r2SCAN-D4//ωB97X-D3(BJ) run on electron-attachment-induced cleavage of vapor-phase HCOOH into neutral HOCH and the atomic oxygen anion, parent molecule: formic acid (remark: not checked against measurements) finished: thermochemical reaction threshold ΔE(0 K) = 6.28 eV
ωB97M-V//ωB97X-D3(BJ) run on gas-phase dissociative electron attachment e⁻ + SiCl2(OSiMe3) → SiCl2⁻ + OSiMe3 (remark: not checked against measurements) finished: thermochemical reaction threshold ΔE(0 K) = 2.64 eV
B2GP-PLYP-D3(BJ)//ωB97X-D3(BJ) run on the gas-phase dissociative ionization e⁻ + MgI(NH2) → Mg(NH2) + I⁺ + 2 e⁻ (remark: not checked against measurements) finished: thermochemical reaction threshold ΔE(0 K) = 13.76 eV
CCSD(T)//ωB97X-D3(BJ) run on formation of the SiH3⁺/AsH2⁻ ion pair in electron collisions with free AsH2(SiH3) molecules (remark: not checked against measurements) finished: thermochemical reaction threshold ΔE(0 K) = 9.58 eV
r2SCAN-D4//ωB97X-D3(BJ) run on gas-phase dissociative electron attachment e⁻ + TaF5(NHMe2) → TaF4(NHMe2)⁻ (as loosely held pieces) + F (remark: not checked against measurements) finished: thermochemical reaction threshold ΔE(0 K) = 5.62 eV
B2GP-PLYP-D3(BJ)//ωB97X-D3(BJ) run on gas-phase dissociative ionization e⁻ + ZnMe(hfac) → Zn(hfac)⁺ + CH3 + 2 e⁻, hfac: hexafluoroacetylacetonato (remark: not checked against measurements) finished: thermochemical reaction threshold ΔE(0 K) = 10.95 eV
r2SCAN-D4//ωB97X-D3(BJ) run on gas-phase ion-pair formation e⁻ + SbHMe → SbH⁻ + CH3⁺ + e⁻ (remark: not checked against measurements) finished: thermochemical reaction threshold ΔE(0 K) = 10.97 eV
B2GP-PLYP-D3(BJ)//ωB97X-D3(BJ) run on dissociative electron attachment to gas-phase W(CO)5(PH3) producing W(CO)5⁻ and PH3 (remark: not checked against measurements) finished: thermochemical reaction threshold ΔE(0 K) = -0.28 eV
r2SCAN-D4//ωB97X-D3(BJ) run on gas-phase dissociative ionization e⁻ + SiPhF3 → SiPhF2⁺ + F + 2 e⁻ (remark: not checked against measurements) finished: thermochemical reaction threshold ΔE(0 K) = 13.98 eV
PBE0-D3(BJ)//ωB97X-D3(BJ) run on gas-phase dissociative electron attachment e⁻ + RuMe → Ru + CH3⁻ (remark: not checked against measurements; an atom's spin-orbit lowering may be too small) finished: thermochemical reaction threshold ΔE(0 K) = 2.30 eV
CCSD(T)//ωB97X-D3(BJ) run on OH⁻ + ZrO(OH) fragmentation channel in DEA to gaseous ZrO(OH)2 (remark: not checked against measurements) finished: thermochemical reaction threshold ΔE(0 K) = 3.49 eV
r2SCAN-D4//ωB97X-D3(BJ) run on electron-attachment-induced cleavage of vapor-phase CF3OCHF2 into neutral CF3OCHF and the atomic fluorine anion, parent molecule: difluoromethyl trifluoromethyl ether (remark: not checked against measurements) finished: thermochemical reaction threshold ΔE(0 K) = 1.83 eV
r2SCAN-D4//ωB97X-D3(BJ) run on gas-phase dissociative electron attachment e⁻ + Si(OMe)3(OEt) → Si(OMe)2(OEt)⁻ + OCH3 (remark: not checked against measurements) finished: thermochemical reaction threshold ΔE(0 K) = 3.72 eV
ωB97M-V//ωB97X-D3(BJ) run on the gas-phase ion-pair formation e⁻ + SnH(SiH3) → SnH⁺ + SiH3⁻ + e⁻ (remark: not checked against measurements) finished: thermochemical reaction threshold ΔE(0 K) = 8.01 eV
ωB97M-V//ωB97X-D3(BJ) run on gas-phase dissociative ionization e⁻ + HiPr-fmd → CH3CHNHCHNCH(CH3)2⁺ + CH3 + 2 e⁻, parent molecule: N,N'-diisopropylformamidine finished: thermochemical reaction threshold ΔE(0 K) = 9.18 eV
B2GP-PLYP-D3(BJ)//ωB97X-D3(BJ) run on gas-phase dissociative electron attachment e⁻ + MnCp → Mn + Cp⁻ (remark: not checked against measurements) finished: thermochemical reaction threshold ΔE(0 K) = 0.52 eV
PBE0-D3(BJ)//ωB97X-D3(BJ) run on gas-phase dissociative electron attachment e⁻ + IrMeF2 → IrMeF + F⁻ (remark: not checked against measurements; a ground state's spin is unsure) finished: thermochemical reaction threshold ΔE(0 K) = 1.30 eV
r2SCAN-D4//ωB97X-D3(BJ) run on gas-phase ion-pair formation e⁻ + Te(OH)(OiPr) → Te(OH)⁻ + OiPr⁺ (rearranged) + e⁻ (remark: not checked against measurements) finished: thermochemical reaction threshold ΔE(0 K) = 6.25 eV
CCSD(T)//ωB97X-D3(BJ) run on electron-attachment-induced cleavage of vapor-phase InOBr into neutral InO and the atomic bromine anion (remark: not checked against measurements) finished: thermochemical reaction threshold ΔE(0 K) = -0.44 eV
ωB97M-V//ωB97X-D3(BJ) run on dissociative (e,2e) reaction of gas-phase HfCl2(NH3) leading to neutral HfCl(NH3) and the Cl⁺ ion (remark: not checked against measurements; spin-contaminated) finished: thermochemical reaction threshold ΔE(0 K) = 17.94 eV
B2GP-PLYP-D3(BJ)//ωB97X-D3(BJ) run on gas-phase dissociative electron attachment e⁻ + Rh(MeCp)2 → Rh(MeCp)⁻ + MeCp (remark: not checked against measurements) finished: thermochemical reaction threshold ΔE(0 K) = 3.60 eV
PBE0-D3(BJ)//ωB97X-D3(BJ) run on the gas-phase dissociative ionization e⁻ + Rh(acac)(C2H4) → Rh(C2H4)⁺ + acac + 2 e⁻, acac: acetylacetonato (remark: not checked against measurements) finished: thermochemical reaction threshold ΔE(0 K) = 10.46 eV
B2GP-PLYP-D3(BJ)//ωB97X-D3(BJ) run on electron-attachment-induced cleavage of vapor-phase SiHCl2Br into neutral SiCl2Br and the atomic hydrogen anion (remark: not checked against measurements) finished: thermochemical reaction threshold ΔE(0 K) = 3.23 eV
PBE0-D3(BJ)//ωB97X-D3(BJ) run on gas-phase ion-pair formation e⁻ + HfCl3(NEt2) → HfCl2(NEt2)⁺ (rearranged) + Cl⁻ + e⁻ (remark: not checked against measurements) finished: thermochemical reaction threshold ΔE(0 K) = 8.03 eV